Calculated properties

Compound, Space group, Case, Method, Remark, Result
(110)-oriented tetragonal Hf-Zr-Zn compound HfZr2Zn3 surface, P4/mmm, 11.6 Å thick film, mBEEF, -, work function 4.16 eV
LiH2N, C2/c, "sheet, 3 layers", MVS, -, electron affinity 1.01 eV
orthorhombic CsPS3, Immm, -, r2SCAN meta-GGA, -, lattice constant a 7.252 Å; lattice constant b 9.066 Å; lattice constant c 9.594 Å
cubic magnesium ruthenium cobalt germanide (MgRuCoGe), F-43m, "(110) slab, 6.3 Å thick film", HSE06 hybrid DFT, doubtful: it includes the strain energy of another functional's geometry, surface energy 1.01 J/m²
(110)-oriented tetragonal V-Ni-Al compound VNi2Al surface, P4/mmm, 7.5 Å thick film, DFT (PBEsol), -, mean distance to the nearest neighbour 2.406 Å; distance between the film's outermost nuclei 6.091 Å; shortest distance between two atoms 2.346 Å
Ta3Nb4Co6, R-3m, "(10-11) surface, 12.6 Å film", HSE06 hybrid DFT, doubtful: it includes the strain energy of another functional's geometry, surface energy 3.12 J/m²
Ti4Co7Ge6, Im-3m, "Nb substituting for Ti, 1 in 8", DFT (PBEsol), -, substitution energy 0.85 eV
Mg14NbCu, P-6m2, -, r2SCAN meta-GGA, -, lattice constant a 6.228 Å; lattice constant c 9.928 Å
Ti4TaMo3C6, P1, -, r2SCAN meta-GGA, -, density 7.478 g/cm³; mean distance to the nearest neighbour 2.096 Å; lattice constant a 5.276 Å; lattice constant b 6.144 Å; lattice constant c 6.145 Å; mean distance from Ta to its 5 nearest neighbours 2.174 Å
(101)-oriented tetragonal Sc-Nb-Co compound Sc4NbCo5 surface, P4/mmm, 12.1 Å thick film, PET-OMat-S (machine-learned potential), -, surface energy 1.98 J/m²
monoclinic zinc molybdenum oxide, P2/c, "Re on the Zn site, 1/4 substitution", DFT (PBEsol), doubtful, net spin moment of the cell 0.500 μB
spinel ZnGa2O4, Fd-3m, "Na substituting for Zn, 1 in 8", r²SCAN+D3(BJ)-ATM, -, net spin moment of the cell 0.945 μB; largest spin moment on one atom 0.071 μB
Co-Pt compound CoPt4, -, "film with its surfaces parallel to the (10-11) planes, approximately 7 Å thick, {733} in cubic notation, with iridium replacing the outermost platinum", DFT (PBEsol), -, work function 5.60 eV
(110)-oriented tetragonal Pt-Pd compound Pt5Pd3 surface, P4/mmm, 5.9 Å thick film, MACE-MPA-0 (machine-learned potential), -, surface energy 1.84 J/m²
Hf3Zr4VN8, R-3m, -, HSE06 hybrid DFT, -, largest spin moment on one atom 2.094 μB
LaScAl2, P4/mmm, "Zn substituting for Al, 25% Zn", AM05, -, density of states within about 0.4 eV of the Fermi level 0.636 states/eV per atom